{"formula": "o-HfO₂", "sg": "No. 29", "case": "Sr substitutional on Hf, charge -1, spin 1/2, about C1 symmetry, nucleus: Hf with 7 O at 2.04 to 2.25 Å, 3.11 Å from the atom with the most spin", "xc": "DD-PBE0 on HSE06 geometries", "remark": "this charge is never the stable one; the electron may be partly the host's own", "net spin on the atom (in its Voronoi cell) [electrons]": -0.004}
{"formula": "the reaction RuCp2* → Ru(Cp)* + (Cp)* on Ru(10-15) precovered with 8.9 O per nm²", "case": "1.69 nm² cell", "xc": "rev-vdW-DF2", "remark": "this method missed its lab check on clean surfaces' barriers; the layer has a lower arrangement that the search missed; the layer rearranges into a higher form than its reference, and a lower one may exist; the search may have missed a lower arrangement of the layer", "energy of the transition state relative to the gas-phase reactant [eV]": -1.78, "energy of the transition state less that on the clean surface, both relative to the gas [eV]": 1.53}
{"formula": "TiAl3", "sg": "I4/mmm", "case": "Nb on Ti's site", "xc": "RPBE on r²SCAN geometries", "remark": "not checked against measurements", "solution energy (against bulk Nb and bulk Ti) [eV]": -0.13}
{"formula": "amorphous In-Ga-Zn oxide (In:Ga:Zn = 1:3:6)", "case": "O atom (bonded to 4 Zn at 1.87 to 2.10 Å), defect-free, quenched sample 8", "xc": "LAK on r²SCAN geometries", "remark": "such values missed their lab check; a learned potential made the glass; the sign means little, as η is near 1", "quadrupole coupling C_Q of ¹⁷O [MHz]": -2.31}